{"compound": "hexagonal LaPtP", "space_group": "P6̄m2", "method": "DFT-r2SCAN", "heat of formation [eV per atom]": -1.55}
{"compound": "tetragonal RaAgF₄", "space_group": "I4/mcm", "method": "DFT-r2SCAN", "heat of formation [eV per atom]": -2.71}
{"compound": "Mg7Ag", "space_group": "Fm-3m", "method": "DFT-r2SCAN", "heat of formation [eV per atom]": -0.01}
{"compound": "tetragonal Ti₂Mn₅FeB₂", "space_group": "P4/mbm", "method": "DFT-r2SCAN", "heat of formation [eV per atom]": -0.29}
{"compound": "orthorhombic (NH₄)₂Mg₃(SO₄)₃(OH)₂·2H₂O", "space_group": "Cmc2₁", "method": "r2SCAN+rVV10", "heat of formation [eV per atom]": -1.49}
{"compound": "K2Mg(CO3)2·4H2O", "space_group": "P21/c", "method": "r2SCAN+rVV10", "heat of formation [eV per atom]": -1.58}
{"compound": "monoclinic Y₂IrCu₂", "space_group": "C2/c", "method": "DFT-r2SCAN", "heat of formation [eV per atom]": -0.46}
{"compound": "alpha-KHF₂", "method": "DFT-r2SCAN", "heat of formation [eV per atom]": -2.43, "expt.": "formation enthalpy = -221.72 kcal/mol (α, 298 K)"}
{"compound": "tetragonal La₃Cu₂In", "space_group": "P4/mmm", "method": "DFT-r2SCAN", "heat of formation [eV per atom]": -0.28}
{"compound": "PdPtZn", "space_group": "Cmmm", "method": "DFT-r2SCAN", "heat of formation [eV per atom]": -0.46}
{"compound": "tetragonal Y₂ScIr₄Ga₃", "space_group": "P4̄m2", "method": "DFT-r2SCAN", "heat of formation [eV per atom]": -0.85}
{"compound": "orthorhombic CsPaWO₆", "space_group": "Imma", "method": "DFT-r2SCAN", "heat of formation [eV per atom]": -2.93}
{"compound": "rhombohedral Sr₃Fe₂O₆", "space_group": "R3̄c", "method": "r2SCAN+U", "heat of formation [eV per atom]": -2.49, "expt.": "Sr3Fe2O6 (I4/mmm): formation enthalpy = -684.6 kcal/mol (298 K)"}
{"compound": "Li2Pb3US6", "space_group": "C2/m", "method": "DFT-r2SCAN", "heat of formation [eV per atom]": -1.15}
{"compound": "TiCr3Al2C2", "space_group": "P3m1", "method": "DFT-r2SCAN", "heat of formation [eV per atom]": -0.28}
{"compound": "tetragonal ZrTaFeRu", "space_group": "P4mm", "method": "DFT-r2SCAN", "heat of formation [eV per atom]": -0.32}